Simulation summary

formula & symmetry & case & functional & remark & result \\
\hline
orthorhombic GeHfO$_8$Sn$_2$ & Imm2, #44 & - & DD-r²SCANH & - & calculated bandgap 4.64 eV \\
rhombohedral Al$_4$P$_3$Sb & R3m, #160 & - & DFT (PBEsol) & - & min. optical phonon freq. at Γ (imag. as negative) 52.15 cm-1; mean phonon thermal conductivity κ$_{ph}$ at a temperature of 300 K 24.71 W m⁻¹ K⁻¹; κ$_L$ perpendicular to c at 300 K 32.34 W m⁻¹ K⁻¹; orientation-averaged phonon thermal conductivity at 300 K for isotopically pure material 24.93 W m⁻¹ K⁻¹ \\
monoclinic Al$_2$SSe$_2$ & Cm, #8 & - & PET-MAD-S 1.6+D3(BJ) (machine-learned potential) & - & compression modulus 45 GPa \\
tetragonal Ni$_2$V$_3$ & I4/mmm, #139 & - & BLYP & - & density of states within about 0.2 eV of the Fermi energy 1.019 states/eV per atom \\
hexagonal AlNSiZr & P6$_3$mc, #186 & - & DFT (LDA) & - & density of states within about 0.2 eV of the Fermi energy 0.575 states/eV per atom \\
trigonal Al$_2$GaSb$_3$ & P3m1, #156 & P = 6 GPa & DFT (LDA) & - & calculated minimum vertical band gap 0.947 eV \\
monoclinic BPd$_2$ & C2/m, #12 & cell parameters taken from Ni$_2$B & DFT (PBEsol) & - & min. optical phonon freq. at Γ (imag. as negative) 232.5 cm-1 \\
LaNiSi2 & R-3m & - & HISS & without LO-TO splitting & maximum zone-center phonon frequency (no LO-TO splitting) 344 cm-1 \\